First-principles data

U₂CdRb₂Se₆ (space group C2/m) / r²SCAN+rVV10 / Cd 4d partial density of states at the Fermi level per eV per Cd atom 0.001 / U 6d partial density of states at the Fermi level per eV per U atom 0.064 / U 5f partial density of states at the Fermi level per eV per U atom 1.04 / Se 4p partial density of states at the Fermi level per eV per Se atom 0.050